With PBEsol, we obtain for ordered NaBr₀.₂₅Cl₀.₇₅ [Pm3̄m] an average electronic part of the relative permittivity of 2.659, a direction-averaged n(0) of 1.631 and a signed birefringence (n_ε − n_ω) of 0.000. Calculations on Cs₂Au₂I₃Br₃ [Fmm2] with PBEsol yield a mixing energy relative to CsAuBr₃ and CsAuI₃ in the I4/mmm structure of 0.680 meV per atom. With EAM (force field), we obtain for MgPb [Pmma] (remark: doubtful: it relaxed to a cell whose proportions differ from the given one's by over 8%) a volume per atom of 25.7 Å3/atom. With PET-OMAD-S (machine-learned potential), we obtain for the (001) surface of TaSi2 [Fddd] (13.0 Å film) a surface energy per unit area of 2.20 J/m².